DFT results

Compound & Case & Method & Remark & Solute segregation energy from the preferred site in bulk rhodium (negative for binding) [eV] \\
\hline
S diffusion along the coincidence interface of Rh(111) with O-terminated α-quartz SiO2(0001) & matched at 13:4 surface cells, rotated by 13.9°, SiO2 strained by -1.5% and -1.5% & r²SCAN & this method missed its lab check; an idealized interface & -1.96 \\
F diffusion along the coincidence interface of Rh(111) with TiN(001) & matched at 16:11 surface cells, rotated by 4.3°, TiN strained by 2.4% and -0.8% & GGA-PBEsol & the same calculation in r2SCAN missed its lab check; an idealized interface & -2.59 \\
Co diffusion along the Σ5(210)[001] STGB in fcc Rh & - & RPBE & the same calculation in r2SCAN missed its lab check & -0.21 \\